Q: What does LAK on r2SCAN geometries give for a Ga atom (bonded to 4 O; 3.69 Å from the defect) at an O vacancy holding one H (charge -1; as H on metal; the missing O was bonded to 1 In, 2 Ga and 1 Zn; nearest metals Zn at 1.6 Å, Ga at 2.0 Å, Ga at 2.1 Å, In at 2.5 Å and Ga at 2.9 Å) in amorphous In-Ga-Zn oxide (In:Ga:Zn = 2:3:1) (remark: such values missed their lab check; a learned potential made the glass; it may ionize in a larger cell; metals trap two of the electrons, and in HSE06 such forms are almost never as stable as charge +1)?
A: The nuclear quadrupole coupling constant C_Q of ⁷¹Ga is -17.2 MHz.

Q: What does HSE06 on r2SCAN geometries give for a Ga atom (bonded to 5 O; 3.08 Å from the defect) at an O vacancy holding one H (charge +1; as H on metal; the missing O was bonded to 3 Ga; nearest metals Ga at 1.7 Å, Ga at 2.7 Å, Ga at 2.8 Å, Ga at 3.1 Å and Ga at 3.4 Å) in a-Ga-Zn-O (cation ratio Ga:Zn = 5:1) (remark: such values missed their lab check; a learned potential made the glass)?
A: The nuclear quadrupole coupling constant C_Q of ⁷¹Ga is 16.7 MHz.

Task: estimate the r²SCAN result for a Ga atom (bonded to 4 O at 1.79 to 1.93 Å) in amorphous In-Ga oxide (In:Ga = 1:2) (defect-free, quenched sample 3) (remark: such values missed their lab check; a learned potential made the glass).
Answer: nuclear quadrupole coupling constant C_Q of ⁷¹Ga 30.6 MHz and electric-field-gradient (EFG) asymmetry η 0.42

Task: estimate the HSE06 on r2SCAN geometries result for a Ga atom (bonded to 4 O; 3.61 Å from the defect) at an O vacancy holding one H (charge -1; as H on metal; the missing O was bonded to 2 Ga and 2 Zn; nearest metals Ga at 1.8 Å, Zn at 2.2 Å, Ga at 2.4 Å, Zn at 3.3 Å and Ga at 3.6 Å) in amorphous In-Ga-Zn-O (In:Ga:Zn = 1:3:2) (remark: such values missed their lab check; a learned potential made the glass; metals trap two of the electrons, and in HSE06 such forms are almost never as stable as charge +1).
Answer: nuclear quadrupole coupling constant C_Q of ⁷¹Ga -20.3 MHz

Task: estimate the r²SCAN result for a Ga atom (bonded to 4 O; 2.94 Å from the defect) at an O vacancy holding two H (charge 0; as two H on metals; the missing O was bonded to 1 In, 1 Ga and 2 Zn; nearest metals Zn at 1.9 Å, Zn at 2.0 Å, In at 2.2 Å, Ga at 2.3 Å and Ga at 3.6 Å) in amorphous In-Ga-Zn oxide (In:Ga:Zn = 1:4:1) (remark: such values missed their lab check; a learned potential made the glass; includes a lasting rearrangement of the glass; the sign means little, as η is near 1).
Answer: nuclear quadrupole coupling constant C_Q of ⁷¹Ga -19.2 MHz and electric-field-gradient (EFG) asymmetry η 0.93

Task: estimate the LAK on r2SCAN geometries result for a Ga atom (with a share of the trapped electrons; neighbours O at 1.86, 1.87 and 1.89 Å; nearest metal Ga at 2.49 Å; 5.09 Å from the defect) at interstitial H (charge -1; as a hydroxyl; nearest metals Zn at 2.3 Å, Ga at 2.6 Å, In at 2.7 Å, In at 2.7 Å and In at 2.8 Å) in amorphous In-Ga-Zn oxide (In:Ga:Zn = 1:2:1) (remark: such values missed their lab check; a learned potential made the glass; metals trap two of the electrons, and in HSE06 such forms are almost never as stable as charge +1; includes a lasting rearrangement of the glass).
Answer: nuclear quadrupole coupling constant C_Q of ⁷¹Ga -21.9 MHz and electric-field-gradient (EFG) asymmetry η 0.15

Task: estimate the LAK on r2SCAN geometries result for a Ga atom (bonded to 4 O; to 5 O without the defect; 2.49 Å from the defect) at an O vacancy (charge +2; the missing O was bonded to 3 Ga; nearest metals Ga at 1.6 Å, Ga at 2.5 Å, Ga at 2.7 Å, Ga at 3.2 Å and Ga at 3.3 Å) in Ga2O3 with an amorphous structure (remark: such values missed their lab check; a learned potential made the glass).
Answer: nuclear quadrupole coupling constant C_Q of ⁷¹Ga -17.8 MHz

Q: What does r²SCAN give for a Ga atom (bonded to 4 O at 1.84 to 1.89 Å) (the lower in coupling of 2 such) in a-Ga-Zn-O (cation ratio Ga:Zn = 2:1) (defect-free, melt-quenched sample 4) (remark: such values missed their lab check; a learned potential made the glass)?
A: The nuclear quadrupole coupling constant C_Q of ⁷¹Ga is 9.9 MHz and the electric-field-gradient (EFG) asymmetry η is 0.78.

Task: estimate the LAK on r2SCAN geometries result for a Ga atom (bonded to 4 O; 3.43 Å from the defect) at interstitial H (charge -1; as a hydroxyl; nearest metals Zn at 2.4 Å, Zn at 2.4 Å, Ga at 2.5 Å, Zn at 2.9 Å and Zn at 3.1 Å) in amorphous Ga-Zn oxide (Ga:Zn = 1:2) (remark: such values missed their lab check; a learned potential made the glass; metals trap two of the electrons, and in HSE06 such forms are almost never as stable as charge +1; includes a lasting rearrangement of the glass).
Answer: nuclear quadrupole coupling constant C_Q of ⁷¹Ga -11.0 MHz

Q: What does LAK on r2SCAN geometries give for a Ga atom (bonded to 4 O; 3.20 Å from the defect) at an O vacancy holding two H (charge +2; as one H on metal and a hydroxyl; the missing O was bonded to 2 Ga and 1 Zn; nearest metals Zn at 1.7 Å, Ga at 1.8 Å, Ga at 3.0 Å, Ga at 3.1 Å and Ga at 3.6 Å) in a-Ga-Zn-O (cation ratio Ga:Zn = 1:1) (remark: such values missed their lab check; a learned potential made the glass; includes a lasting rearrangement of the glass)?
A: The nuclear quadrupole coupling constant C_Q of ⁷¹Ga is -9.4 MHz.

Task: estimate the LAK on r2SCAN geometries result for a Ga atom (bonded to 4 O; 3.16 Å from the defect) at an O vacancy holding two H (charge +2; as one H on metal and a hydroxyl; the missing O was bonded to 1 In and 2 Ga; nearest metals Ga at 1.8 Å, Ga at 1.9 Å, In at 2.5 Å, Ga at 3.2 Å and Ga at 3.6 Å) in a-In-Ga-O (cation ratio In:Ga = 1:5) (remark: such values missed their lab check; a learned potential made the glass).
Answer: nuclear quadrupole coupling constant C_Q of ⁷¹Ga -19.5 MHz

Task: estimate the r²SCAN result for a Ga atom (bonded to 4 O; 3.78 Å from the defect) at interstitial H (charge +1; as a hydroxyl; nearest metals Ga at 2.3 Å, Zn at 2.4 Å, Zn at 2.5 Å, Zn at 2.5 Å and Ga at 2.9 Å) in amorphous InGaZnO4 of low density (5.53 g/cm³) (remark: such values missed their lab check; a learned potential made the glass).
Answer: nuclear quadrupole coupling constant C_Q of ⁷¹Ga 24.0 MHz and electric-field-gradient (EFG) asymmetry η 0.22